Computed values

When the band of the symmetric Si-C stretch of CH3 bonded to Si (one mode per cell) at the reacting site after the step O-H* + SiMe3(NMe2) → O-SiMe3* + HNMe2 on bixbyite Y₂O₃(111) hydroxylated to 3.1 bridging OH groups per nm² (cell area 1.9 nm²) is calculated with PBEsol (remark: such values missed their lab check in r2SCAN+rVV10; the product may have lower forms), the band position (harmonic approximation) is 595 1/cm.
We ran r2SCAN+rVV10 on a gain peak (mostly the O-H stretch of weakly hydrogen-bonded OH bonded to Si) in the infrared difference spectrum (after less before, reacting groups only, field normal to the surface, 20 cm-1 line width) of the step O-H* + Ir(MeCp)(chd) → O-Ir(chd)* + MeCpH (chd = 1,3-cyclohexadiene) on α-cristobalite SiO2(101) with 4.9 single silanols per nm² (1.6 nm² cell) (remark: such values missed their lab check in r2SCAN+rVV10; the product may have lower forms) and found that its band position (harmonic approximation) is 3793 1/cm.